Formula & Space group & Case & Method & Remark & Result \\
\hline
AlClF2 adsorbed on Al-terminated D023-ZrAl3(110) & - & - & detailed balance with unit sticking on rev-vdW-DF2 & this method missed its lab check on binding energies & log₁₀ of the desorption rate coefficient in s⁻¹ at 200 °C -6.9; log₁₀ of the desorption rate coefficient in s⁻¹ at 300 °C -2.7; log₁₀ of the desorption rate coefficient in s⁻¹ at 400 °C 0.2 \\
Rh & Fm$\bar{3}$m & bromine atoms randomly occupying rhodium lattice sites, concentration of 5.8 per 100 host sites, no thermal vibrations, isotropic average & r2SCAN + Kubo-Greenwood on PBEsol geometries & - & residual (zero-temperature) resistivity 23.3 μΩ·cm; residual resistivity per unit defect concentration 4.0 μΩ cm per % of sites \\
hydroxylated monoclinic HfO$_{2}$($\bar{1}$11) with terminal and bridging OH densities of 2.3 and 2.3 nm⁻² respectively & - & band of the symmetric C-H stretch of CH2 bonded to Al and C (one mode per cell) at the reacting site after the step O-H* + AlEt3 → O-AlEt2* + C2H6, simulation cell of 1.3 nm² & rev-vdW-DF2 & the product may have lower forms & average bond length for the stretching mode 1.108 Å \\
clean (110) surface of tungsten & - & surface W atom (bonded to 10 W, and to 2 C and Ni of the adsorbate; level with the adsorbate-free surface's top heavy atom) beside the adsorbed product of the step Ni(CO)4 → Ni(CO)3* + CO*, areal coverage of 0.88 per square nanometer & r2SCAN+rVV10 & the product may have lower forms & shortest W–W bond length 2.68 Å; largest bond length d(W–W) 3.18 Å; distance from W to the nearest C atom of the adsorbate 2.11 Å; longest W–C(ads) bond length 2.72 Å; distance from surface W to the bonded Ni atom of the adsorbate 2.60 Å \\
diamond cubic Si & - & substitutional Sn impurity paired with a C interstitial defect, total spin moment of 1 μB in the +1 charge state and 0 μB in the 0 charge state & HSE & such barriers missed their lab check, and real ones can be far lower & Marcus electron-capture barrier, q = +1 1.21 eV; classical thermal barrier for hole capture from the 1D configuration-coordinate model, starting charge state 0 0.14 eV; nonradiative hole capture barrier in the Marcus approximation, charge state 0 before capture 0.11 eV \\
amorphous Ga-Zn oxide (Ga:Zn = 2:1) & - & O atom (bonded to 2 Ga and 1 Zn at 1.83 to 1.98 Å) (the lower in coupling of 2 such), defect-free, quenched sample 8 & r²SCAN & such values missed their lab check; a learned potential made the glass; the sign means little, as η is near 1 & ¹⁷O C_Q -5.65 MHz; electric-field-gradient (EFG) asymmetry η 0.90 \\
amorphous multicomponent oxide with In, Ga and Zn cations in a mole ratio of 2:3:1 & - & O atom (bonded to 1 In and 2 Ga at 1.82 to 2.14 Å), non-defective cell, melt-quench realization 7 & r²SCAN & such values missed their lab check; a learned potential made the glass & ¹⁷O C_Q 4.13 MHz; electric-field-gradient (EFG) asymmetry η 0.87 \\
MoF$_{5}$* dissociation to MoF$_{4}$* + F* on O/Mo(110) with 10.7 O atoms/nm² & - & A = 1.12 nm² & optB88-vdW//rev-vdW-DF2 & the same calculation in rev-vdW-DF2 missed its lab check on clean surfaces' barriers; the layer has a lower arrangement that the search missed; the barrier may be too high, as the path starts above the reactants' lowest state; the layer rearranges into a higher form than its reference, and a lower one may exist & E$_{a}$,app (from the gas-phase reactant) -0.93 eV; transition-state energy relative to that on the clean surface, both referenced to the gas phase 3.06 eV \\